{"compound": "tetragonal Ba2Mg4PbSn3", "space_group": "P-4m2", "system": "at the lattice parameters of Ba2Mg4GaSn3", "method": "r²SCAN", "nearest-neighbor distance averaged over all atoms [angstrom]": 3.021, "average nearest-neighbor distance at the 4-coordinate Pb site [angstrom]": 2.933}
{"compound": "orthorhombic Ru2TaVO8", "space_group": "Imm2", "system": "+2.4% (010) biaxial strain, out-of-plane dimension fixed", "method": "r²SCAN", "nearest-neighbor distance averaged over all atoms [angstrom]": 1.947, "minimum first-shell coordination distance d_min of V [angstrom]": 1.840, "longest V bond length in the first coordination shell [angstrom]": 2.095}
{"compound": "Ga4N2PSb", "space_group": "R3m", "system": "on the lattice of Al4N2PSb", "method": "r2SCAN+rVV10", "nearest-neighbor distance averaged over all atoms [angstrom]": 2.119, "average distance from the Ga site to its first coordination shell [angstrom]": 2.044}
{"compound": "triclinic CuAs2O6", "space_group": "P-1", "system": "-2.4% axial strain along [010] at fixed cross-section", "method": "HSE06+D3", "nearest-neighbor distance averaged over all atoms [angstrom]": 1.729, "minimum first-shell coordination distance d_min of Cu [angstrom]": 1.883, "longest Cu bond length in the first coordination shell [angstrom]": 1.986}
{"compound": "triclinic C5H13N3O3", "space_group": "P-1", "system": "+2% (001) biaxial strain, out-of-plane dimension fixed", "method": "r2SCAN+D3(BJ)", "nearest-neighbor distance averaged over all atoms [angstrom]": 1.110, "minimum first-shell coordination distance d_min of C [angstrom]": 1.089, "longest C bond length in the first coordination shell [angstrom]": 1.317}
{"compound": "monoclinic ZrGeO4", "space_group": "Cm", "system": "at the lattice parameters of TiGeO4", "method": "r²SCAN", "nearest-neighbor distance averaged over all atoms [angstrom]": 1.811, "average distance from the Zr site to its first coordination shell [angstrom]": 2.009}
{"compound": "Mo3Mg", "space_group": "Pm-3n", "system": "on the lattice of Mo3Zn", "method": "r²SCAN", "nearest-neighbor distance averaged over all atoms [angstrom]": 2.537, "average nearest-neighbor distance at the 12-coordinate Mg site [angstrom]": 2.755}
{"compound": "monoclinic K2LiAgPbO4", "space_group": "Cm", "system": "at the lattice parameters of K2NaLiPbO4", "method": "r²SCAN", "nearest-neighbor distance averaged over all atoms [angstrom]": 2.179, "average nearest-neighbor distance at the 4-coordinate Ag site [angstrom]": 2.304}
{"compound": "orthorhombic ordered Ge0.5Si3.5C", "space_group": "Imm2", "system": "at the lattice parameters of SnSi7C2", "method": "GGA-PBEsol", "nearest-neighbor distance averaged over all atoms [angstrom]": 2.131, "average nearest-neighbor distance at the 4-coordinate Ge site [angstrom]": 2.520}
{"compound": "orthorhombic Au2CdGeS4", "space_group": "Pmn21", "system": "at the lattice parameters of Au2ZnGeS4", "method": "r²SCAN", "nearest-neighbor distance averaged over all atoms [angstrom]": 2.289, "average nearest-neighbor distance at the 4-coordinate Cd site [angstrom]": 2.593}
{"compound": "monoclinic Ta2Nb2C5", "space_group": "Cm", "system": "+2.4% (001) biaxial strain, out-of-plane dimension fixed", "method": "r²SCAN", "nearest-neighbor distance averaged over all atoms [angstrom]": 2.161, "minimum first-shell coordination distance d_min of C [angstrom]": 2.142, "longest C bond length in the first coordination shell [angstrom]": 2.408}
{"compound": "tetragonal Co", "space_group": "I4/mmm", "method": "GGA-PBEsol", "nearest-neighbor distance averaged over all atoms [angstrom]": 2.406, "cell length a [angstrom]": 2.845, "c-axis lattice parameter [angstrom]": 2.640, "average nearest-neighbor distance at the 14-coordinate Co site [angstrom]": 2.565, "expt.": "Co (bct (tetragonally distorted bcc), I4/mmm): a = 2.87, c = 2.792 Å (pseudomorphic strained film on Fe(001), up to 15 A thick, quantitative LEED)"}
{"compound": "orthorhombic Pb2SiO4", "space_group": "Pmc21", "system": "at the lattice parameters of Pb2GeO4", "method": "r²SCAN", "nearest-neighbor distance averaged over all atoms [angstrom]": 1.824, "average nearest-neighbor distance at the 3-coordinate Si site [angstrom]": 1.578}
{"compound": "TaWV2C4", "space_group": "C2/m", "system": "on the lattice of ZrWV2C4", "method": "r²SCAN", "nearest-neighbor distance averaged over all atoms [angstrom]": 2.114, "average nearest-neighbor distance at the 6-coordinate Ta site [angstrom]": 2.209}
{"compound": "trigonal AuAg5Sn6", "space_group": "P-3m1", "system": "at the lattice parameters of AuCu5Sn6", "method": "r²SCAN", "nearest-neighbor distance averaged over all atoms [angstrom]": 2.643, "average nearest-neighbor distance at the 8-coordinate Ag site [angstrom]": 2.688}
{"compound": "orthorhombic La4RhLi3", "space_group": "Pmm2", "system": "at the lattice parameters of La4RhCu3", "method": "GGA-PBEsol", "nearest-neighbor distance averaged over all atoms [angstrom]": 2.712, "average distance from the Li site to its first coordination shell [angstrom]": 2.821}
{"compound": "orthorhombic Ca2SnO4", "space_group": "Pbam", "system": "+3% (010) biaxial strain, out-of-plane dimension fixed", "method": "HSE06", "nearest-neighbor distance averaged over all atoms [angstrom]": 2.182, "minimum first-shell coordination distance d_min of O [angstrom]": 2.030, "longest O bond length in the first coordination shell [angstrom]": 2.578}
{"compound": "In3Al2N4As", "space_group": "Imm2", "system": "+1.6% biaxial strain in the (001) plane, other dimensions held", "method": "r²SCAN", "nearest-neighbor distance averaged over all atoms [angstrom]": 2.100, "minimum first-shell coordination distance d_min of In [angstrom]": 2.174, "longest In bond length in the first coordination shell [angstrom]": 2.229}
{"compound": "rhombohedral Cu6Sn", "space_group": "R-3m", "system": "+2.25% (10-10) biaxial strain, out-of-plane dimension fixed", "method": "r²SCAN", "nearest-neighbor distance averaged over all atoms [angstrom]": 2.484, "minimum first-shell coordination distance d_min of Sn [angstrom]": 2.636, "longest Sn bond length in the first coordination shell [angstrom]": 2.671}
{"compound": "trigonal Al4NP2Sb", "space_group": "P3m1", "system": "at the lattice parameters of Ga4NP2Sb", "method": "r²SCAN", "nearest-neighbor distance averaged over all atoms [angstrom]": 2.239, "average distance from the Al site to its first coordination shell [angstrom]": 2.331}
{"compound": "monoclinic Mn2Cl2BrI", "space_group": "Cm", "system": "120° spin spiral", "method": "rev-vdW-DF2", "nearest-neighbor distance averaged over all atoms [angstrom]": 2.633}
{"compound": "orthorhombic Al6Pd5Ni", "space_group": "Immm", "system": "at the lattice parameters of Fe6Pd5Ni", "method": "r²SCAN", "nearest-neighbor distance averaged over all atoms [angstrom]": 2.610, "average nearest-neighbor distance at the 12-coordinate Al site [angstrom]": 2.659}
{"compound": "rhombohedral Y3Co7Cu2", "space_group": "R-3m", "system": "at the lattice parameters of Y3Co7Pt2", "method": "r²SCAN", "nearest-neighbor distance averaged over all atoms [angstrom]": 2.616, "average nearest-neighbor distance at the 12-coordinate Cu site [angstrom]": 2.725}
{"compound": "monoclinic Sb3GaPAs3", "space_group": "Cm", "system": "at the lattice parameters of In3GaPAs3", "method": "GGA-PBEsol", "nearest-neighbor distance averaged over all atoms [angstrom]": 2.540, "average nearest-neighbor distance at the 4-coordinate Sb site [angstrom]": 2.832}